DFT results

Formula & Space group & Case & Theory & Remark & Surface formation energy [J/m^2] \\
\hline
PtPdGeSi & #26 & (010) surface, 12.3 Å film & PBE & - & 1.62 \\
B1 lutetium monosulfide & - & (110) surface, 5.6 Å film & WC & - & 1.31 \\
Al2PSb & #160 & (11-20) surface, 12.4 Å film & LAK & doubtful: it includes the strain energy of another functional's geometry & 0.63 \\
MgSnSSe & R3m & (11-20) surface, 5.9 Å film & PET-OMAD-S (machine-learned potential) & - & 0.45 \\
CoNiSi2 & #4 & (001) surface, 13.4 Å film & PBE & - & 1.21 \\
hexagonal InGaO3 & #194 & (10-10) surface, 5.7 Å film & LDA & - & 1.08 \\
cubic germanium telluride & #225 & (100) surface, 17.9 Å film & PBEsol & doubtful: the cells may differ in a second way, such as a distortion that only some of them made, so their differences needn't come from the stated change & 0.21 \\
Ga2NAs & #156 & (11-20) surface, 3.6 Å film & PET-OMat-S (machine-learned potential) & - & 0.01 \\